Computed values

compound; space group; theory; result
Ca3Ag2Au2; Cmmm, orthorhombic; r²SCAN; "mean Bader basin volume (Ca) 14.9 Å³; mean Bader basin volume (Ag) 34.3 Å³; mean Bader basin volume (Au) 28.7 Å³"
Y3Pd2Ag; P4/mmm, tetragonal; r²SCAN; "mean Bader basin volume (Y) 16.1 Å³; mean Bader basin volume (Pd) 28.1 Å³; mean Bader basin volume (Ag) 29.0 Å³"
Y6ZnSi2S14; P3, trigonal; r²SCAN; "mean Bader basin volume (Y) 14.5 Å³; mean Bader basin volume (Zn) 10.8 Å³; mean Bader basin volume (Si) 5.3 Å³; mean Bader basin volume (S) 26.3 Å³"
Sr2Rh3Sn; R-3m; r²SCAN; "mean Bader basin volume (Sr) 17.4 Å³; mean Bader basin volume (Rh) 22.5 Å³; mean Bader basin volume (Sn) 21.1 Å³"
YMgNiZn; F-43m, cubic; r²SCAN; "mean Bader basin volume (Y) 15.6 Å³; mean Bader basin volume (Mg) 6.5 Å³; mean Bader basin volume (Ni) 25.4 Å³; mean Bader basin volume (Zn) 25.1 Å³"
YPd4CuIn2; R-3m, rhombohedral; r²SCAN; "mean Bader basin volume (Y) 14.2 Å³; mean Bader basin volume (Pd) 19.5 Å³; mean Bader basin volume (Cu) 12.6 Å³; mean Bader basin volume (In) 17.1 Å³"
MgZr4C2Bi; P-6m2; r²SCAN; "mean Bader basin volume (Mg) 15.4 Å³; mean Bader basin volume (Zr) 17.0 Å³; mean Bader basin volume (C) 15.3 Å³; mean Bader basin volume (Bi) 30.0 Å³"
La4ZnAl2; R-3m, rhombohedral; r²SCAN; "mean Bader basin volume (La) 28.8 Å³; mean Bader basin volume (Zn) 25.3 Å³; mean Bader basin volume (Al) 36.4 Å³"